crystal	space group	system	theory	remark	work function φ [eV]
Sc2SbS	R3m	(11-20) surface, 9.3 Å film	DFT (PBEsol)	-	3.89
CaLaPdAu	-	slab model of the (110) surface, thickness ≈ 10 Å, Ni substituted for the outermost Au	hybrid DFT (HSE06)	-	2.60
Ni6In2SnSb	P-6m2	(11-20) surface, 8.3 Å film	DFT (r2SCAN)	-	4.64
TlFeSe2(100)	C2/m	15.4 Å thick film	DFT-LDA	not the ground state; doubtful	4.22
BaCo2Ga5(010)	Immm	6.9 Å thick film	hybrid DFT (HSE06)	-	3.81
Ta8Nb3(001)	C2/m	10.9 Å thick film	DFT (r2SCAN)	-	3.75
Y5PdAl4(110)	P4/mmm	7.5 Å thick film	vdW-DF2	-	3.88
Mn2CoZn	-	slab model of the (110) surface, thickness ≈ 8 Å, Hg substituted for the outermost Zn	HSE12s	doubtful	4.33